Formula, Symmetry, System, Method, Remark, Result
Si, Fd3̄m, "30° Shockley partial dislocation, Burgers vector 1/6⟨112⟩, line along ⟨110⟩, glide plane (111), core structure: glide set, with its core atoms paired along the line, dipole array with cores 18 Å apart", HSE06 on r²SCAN geometries, not checked against measurements, E_core + Eel + ESF per unit length of dislocation 0.422 eV/Å
"gallium zinc oxide (amorphous, 5 Ga per 1 Zn)", -, "Ga atom (bonded to 5 O; 2.79 Å from the defect) at interstitial H (charge +1; as a hydroxyl; nearest metals Ga at 2.4 Å, Ga at 2.6 Å, Ga at 2.6 Å, Ga at 2.8 Å and Ga at 3.4 Å)", LAK on r²SCAN geometries, such values missed their lab check; a learned potential made the glass; includes a lasting rearrangement of the glass, C_Q(⁷¹Ga) 17.3 MHz
"indium zinc oxide (amorphous, 1 In per 1 Zn)", -, "In atom (neighbours O at 2.05, 2.06, 2.09, 2.22 and 2.36 Å; nearest metal Zn at 3.21 Å), defect-free, quenched sample 4", HSE06 ΔSCF on r²SCAN geometries, not checked against measurements; a learned potential made the glass, In 3d core-level shift (CLS) from the mean In binding energy in the pristine film 0.32 eV
cyclo[CH(CH₃)CH₂CH₂CH₂CH₂]* on Al/Sc-terminated Al₃Sc(111), -, -, optB88-vdW//rev-vdW-DF2, the same calculation in rev-vdW-DF2 missed its lab check on binding energies, harmonic free energy of adsorption at 10 Pa and 200 °C 0.55 eV; harmonic free energy of adsorption at 10 Pa and 300 °C 0.79 eV; harmonic free energy of adsorption at 10 Pa and 400 °C 1.03 eV